formula & space group & theory & E_f [eV/atom] \\
\hline
NdPtGe & #109 & DFT-r2SCAN & -1.2 \\
MnFeAl & P63/mmc & r2SCAN+rVV10 & -0.2 \\
RaTa8O14 & Pbam & DFT-r2SCAN & -2.8 \\
T2-MgAl2C2 & P-3m1 & r2SCAN+rVV10 & -0.2 \\
Mn2Pd4GaSb & #166 & DFT-r2SCAN & -0.5 \\
Ag4W5O17 & P-1 & DFT-HSE06 & -1.7 \\
Ra4ZrTi3O12 & #107 & DFT-HSE06 & -3.1 \\
MgPtF6 & #148 & DFT-r2SCAN & -2.4 \\
TaNi5Zn2 & I4/mmm & DFT-PBEsol & -0.3 \\
LaY3Pt3Ag & #25 & DFT-r2SCAN & -1.1 \\
RbHI2 & I4/mcm & DFT-r2SCAN & -0.9 \\
Hf2MnZn & #123 & DFT-r2SCAN & -0.2 \\
La2MgFeO6 & #12 & DFT-r2SCAN & -3.0 \\
Sn2Te3 & Pnma & DFT-HSE06 & -0.2 \\
La3Sc5O12 & Ia-3d & DFT-HSE06 & -3.6 \\
InMoO4 & Cmmm & r2SCAN+U & -2.0 \\